Within HSE06, In₃Ga₄P₅As₂ (R3m, #160) ((0001)-plane biaxial strain: +3%, cell clamped out of plane) is found to have a computed electronic band gap of 0.76 eV. Within HSE06, SnLaSbO₆ (P3̄1c, #163) is found to have a computed electronic band gap of 5.10 eV. Within HSE06, Hf₄CO (I4₁md, #109) is found to have a computed electronic band gap of 0.00 eV. Within HSE06, Hg3Bi3Te5Se (Cm) (remark: doubtful: the cells may differ in a second way, such as a distortion that only some of them made, so their differences needn't come from the stated change) is found to have a computed electronic band gap of 0.00 eV. Within PBEsol, ordered Sn₀.₂₅Si₀.₂₅Ge₀.₅ (Amm2, #38) is found to have a computed electronic band gap of 0.00 eV. AuCuNi₂Se₈ (C2/m, #12) was studied in OFR2, where its computed electronic band gap equals 0.00 eV. MgGeIn₂Ga₂O₈ (Cm, #8) was studied in GAM, where its computed electronic band gap equals 1.33 eV. SnCuAg₂Te₄ (Fmm2, #42) was studied in LDA, where its computed electronic band gap equals 0.00 eV.